Simulation summary

crystal; space group; system; functional; remark; result
gaseous Ni(allyl)2; -; name: bis(allyl)nickel; binary-encounter-Bethe (BEB) theory on Hartree-Fock orbitals with an ωB97M-V threshold; not checked against measurements; "total ionization cross section at an incident electron energy of 8 eV 0.0562 Å²; total ionization cross section at an incident electron energy of 10 eV 0.634 Å²; total ionization cross section at an incident electron energy of 12 eV 1.47 Å²"
interstitial H at the (-111) twin boundary in monoclinic HfO2; -; most stable site, charge -1, one solute atom per 1.32 nm²; r2SCAN; "no finite-size charge correction; the two grains differ in potential"; "nearest Hf neighbour distance from the H solute 2.05 Å; nearest O neighbour distance from the H solute 2.30 Å; QTAIM charge of the H solute -0.59 e; Voronoi atomic volume of segregated H 10.4 Å3"
bare AlN(11-20); -; "reaction Si2H6(g) → SiH3* + SiH3* (dissociative adsorption; SiH3 goes to the N atom and SiH3 to the Al atom) at two bonded surface atoms (bare Al and bare N), periodic cell with a 1.07 nm² cross section"; transition-state theory on r2SCAN+rVV10; "this method missed its lab check on barriers; a higher saddle may lie on the way"; "log10(k/s⁻¹) from the adsorbed state at 1100 °C 12.3; log10(k/s⁻¹) from the adsorbed state at 1350 °C 12.5"
arsenic-doped In2O3 (Ia-3) containing 9.5×10²⁰ cm⁻³ of substitutional As_In (3.12% of that sublattice); -; neutral dopant in a periodic supercell, site coordinated by 6 O, undoped r2SCAN lattice parameters, site symmetry 1, without SOC; TASK on r2SCAN geometries; "not checked against measurements; another form is close in energy, and other methods may prefer it; one dopant per cell can't show mixed charge states"; number of free charge carriers in the host bands per impurity atom 0.00
the aqueous cleavage of the Si-O bond of Si(OH)3-OSO2OH (a cluster model of SiO2 in sulfuric acid) by HO2⁻ (keeping its O-O bond); -; 3 further explicit waters, etchant at 1 mol/L, associative path; PBE0-D3(BJ)/SMD//B3LYP-D4; this method missed its lab check; "relative Gibbs energy of the pre-reactive complex (25 °C, separated reactants as zero) -131.6 kJ mol⁻¹; G(TS1) − G(separated reactants) for Si–O formation at 25 °C -86.6 kJ mol⁻¹; relative free energy ΔG of the adduct IM1 at 25 °C (separated reactants taken as zero) -90.8 kJ mol⁻¹; TS2 free energy vs. free reactants (2 H transfers, 25 °C) -89.6 kJ mol⁻¹; Gibbs energy ΔG of the 2nd intermediate (addition complex) relative to the infinitely separated reactants at 25 °C -91.5 kJ mol⁻¹; ΔG‡ for Si-O bond cleavage via TS3 measured from the separated reactants at 25 °C -81.7 kJ mol⁻¹"
MoSi2 (molybdenum disilicide); I4/mmm; indium interstitial migration; r2SCAN; "not checked against measurements; may not be converged with the cell's size; a lower, disordered structure isn't counted"; transition-state solution energy of In, highest saddle, vs. elemental bulk In 9.29 eV
N2H4 adsorbed on the Ru(0001) surface precovered with 2.9 × 10^14 CH2CHCH2/cm²; -; simulation cell of 1.02 nm² in the surface plane; rev-vdW-DF2; this method missed its lab check on clean surfaces; "chemisorption or physisorption energy (negative if bound) -1.14 eV; change in adsorption energy relative to the clean surface (positive = weaker binding) 0.60 eV"
zinc-blende GaAs; F-43m; Pd on Ga's site, charge -1, spin 1, about C3v symmetry, nucleus: As with 4 Ga at 2.45 to 2.47 Å, 6.18 Å from the atom with the most spin, mean of 6 alike; PBEsol on HSE06 geometries; "the ground state is unsure; sensitive to the k-mesh; the isotropic part lacks core polarization; in a test radical the isotropic part was over 25% off the all-electron value"; "⁷⁵As isotropic hyperfine coupling constant a_iso 20.2 MHz; ⁷⁵As dipolar hyperfine coupling A_dip (A∥ = A_iso + 2A_dip) 6.69 MHz"